r²SCAN+rVV10 predicts that Ba₂Cu₂ThSe₅ in C2/m has an electron density of states mass of 0.58 m_e, an effective density of conduction states at 300 K of 1.1e+19 per cm³, a distance to the next conduction band of 0.83 eV, a hole mass of 1.1 m_e, a hole density of states mass of 1.3 m_e and an effective density of valence states at 300 K of 3.7e+19 per cm³.
r²SCAN+rVV10 gives K₃BiS₃ in P2₁3 an electron density of states mass of 7.9 m_e, an effective density of conduction states at 300 K of 5.6e+20 per cm³, a distance to the next conduction band of 0.00 eV, a hole mass of 9.3 m_e, a hole density of states mass of 17 m_e and an effective density of valence states at 300 K of 1.8e+21 per cm³.
r2SCAN gives Na₃Ce₂NpN₆ in C2/m an electron density of states mass of 20 m_e, an effective density of conduction states at 300 K of 2.3e+21 per cm³, a distance to the next conduction band of 0.33 eV, a hole mass of 2.0 m_e, a hole density of states mass of 5.5 m_e and an effective density of valence states at 300 K of 3.3e+20 per cm³.
r²SCAN+U predicts that CuMg₁₄NiO₁₆ in P4/mmm has an electron density of states mass of 4.9 m_e, an effective density of conduction states at 300 K of 2.7e+20 per cm³, a distance to the next conduction band of its spin of 2.38 eV, a hole mass of 5.6 m_e, a hole density of states mass of 6.0 m_e and an effective density of valence states at 300 K of 3.7e+20 per cm³.
r²SCAN+rVV10 gives NiGa2Se4 in P-3m1 an electron density of states mass of 0.17 m_e, an effective density of conduction states at 300 K of 1.8e+18 per cm³, a distance to the next conduction band of its spin of 0.17 eV, a hole mass of 3.7 m_e, a hole density of states mass of 7.2 m_e and an effective density of valence states at 300 K of 4.8e+20 per cm³.
r2SCAN gives Sr₂Ti₃O₈ in C2/m an electron density of states mass of 4.8 m_e, an effective density of conduction states at 300 K of 2.7e+20 per cm³, a distance to the next conduction band of 0.05 eV, a hole mass of 2.7 m_e, a hole density of states mass of 5.9 m_e and an effective density of valence states at 300 K of 3.6e+20 per cm³.
r²SCAN+U gives CuMgCoF6 in C2/c an electron density of states mass of 7.6 m_e, an effective density of conduction states at 300 K of 5.3e+20 per cm³, a distance to the next conduction band of its spin of 0.01 eV, a distance to the conduction bottom of the other spin of 2.64 eV, a hole mass of 11 m_e and a hole density of states mass of 8.2 m_e.
r²SCAN+rVV10 gives Rb₃TbY₂S₆ in C2/m an electron density of states mass of 1.4 m_e, an effective density of conduction states at 300 K of 4e+19 per cm³, a distance to the next conduction band of 0.47 eV, a hole mass of 0.94 m_e, a hole density of states mass of 1.8 m_e and an effective density of valence states at 300 K of 6e+19 per cm³.
r2SCAN predicts that Sr₂AgAuO₄ in C2/m has an electron density of states mass of 3.4 m_e, an effective density of conduction states at 300 K of 1.5e+20 per cm³, a distance to the next conduction band of 1.74 eV, a hole mass of 0.84 m_e, a hole density of states mass of 3.2 m_e and an effective density of valence states at 300 K of 1.4e+20 per cm³.
r²SCAN+rVV10 predicts that CsRb₂Ag₃Sb₂ in R3̄m has an electron density of states mass of 0.35 m_e, an effective density of conduction states at 300 K of 5.2e+18 per cm³, a distance to the next conduction band of 0.66 eV, a hole mass of 0.76 m_e, a hole density of states mass of 3.8 m_e and an effective density of valence states at 300 K of 1.9e+20 per cm³.
r2SCAN predicts that Sr₂BeSi₂O₇ in P4̄2₁m has an electron density of states mass of 0.46 m_e, an effective density of conduction states at 300 K of 7.9e+18 per cm³, a distance to the next conduction band of 1.33 eV, a hole mass of 5.0 m_e, a hole density of states mass of 12 m_e and an effective density of valence states at 300 K of 1.1e+21 per cm³.
r²SCAN+rVV10 gives SbClF₈ in P1̄ an electron density of states mass of 2.9 m_e, an effective density of conduction states at 300 K of 1.2e+20 per cm³, a distance to the next conduction band of 0.05 eV, a hole mass of 28 m_e, a hole density of states mass of 23 m_e and an effective density of valence states at 300 K of 2.7e+21 per cm³.
r²SCAN+rVV10 gives NaBiPo₂ in R3̄m an electron density of states mass of 0.11 m_e, an effective density of conduction states at 300 K of 8.9e+17 per cm³, a distance to the next conduction band of 1.20 eV, a hole mass of 0.58 m_e, a hole density of states mass of 2.9 m_e and an effective density of valence states at 300 K of 1.3e+20 per cm³.
r²SCAN+U predicts that Na₂VOF₄ in C2/c has an electron density of states mass of 12 m_e, an effective density of conduction states at 300 K of 9.9e+20 per cm³, a distance to the next conduction band of its spin of 0.00 eV, a distance to the conduction bottom of the other spin of 0.78 eV, a hole density of states mass of 23 m_e and an effective density of valence states at 300 K of 2.7e+21 per cm³.
r²SCAN+U gives BaCoF₅ in P2₁2₁2₁ an electron density of states mass of 29 m_e, an effective density of conduction states at 300 K of 3.9e+21 per cm³, a distance to the next conduction band of its spin of 0.00 eV, a hole mass of 10 m_e, a hole density of states mass of 10 m_e and an effective density of valence states at 300 K of 8e+20 per cm³.
r²SCAN+rVV10 gives Bi2Sn3S8 in C2/m an electron density of states mass of 1.1 m_e, an effective density of conduction states at 300 K of 2.8e+19 per cm³, a distance to the next conduction band of 0.41 eV, a hole mass of 0.59 m_e, a hole density of states mass of 1.0 m_e and an effective density of valence states at 300 K of 2.6e+19 per cm³.